First-principles data

monoclinic HfO2 in P21/c, interstitial Ti, charge -1, spin 1/2, about C1 symmetry, nucleus: Hf with 7 O at 2.10 to 2.28 Å and 1 Ti at 2.58 Å, 2.58 Å from the atom with the most spin; r²SCAN on HSE06 geometries (remark: hardly checked against measurements for such a metal; the orbital term is left out, and may be large; the isotropic part lacks core polarization); ¹⁷⁷Hf isotropic hyperfine parameter a_iso: 82.8 MHz; dipolar ¹⁷⁷Hf hyperfine coupling constant T (A∥ = a_iso + 2T): 10.5 MHz